Calculated properties

A Zn atom (neighbours O at 1.91, 2.06 and 2.18 Å; H at 1.66 Å; nearest metal Zn at 2.74 Å; 1.61 Å from the defect) at an O vacancy holding one H (charge +1; as H on metal; the missing O was bonded to 2 Ga and 2 Zn; nearest metals Zn at 1.6 Å, Zn at 2.2 Å, Ga at 2.3 Å, Ga at 2.6 Å and Ga at 3.5 Å) in a-InGaZnO4 cooled at a rate of 3 × 10¹² K/s was studied in r2SCAN ΔSCF (remark: not checked against measurements; a learned potential made the glass; without the cell's charged background, about 0.2 eV higher per unit of positive charge), where its core-level Zn 2p binding-energy shift (relative to its element's mean in the defect-free film) equals 0.61 eV.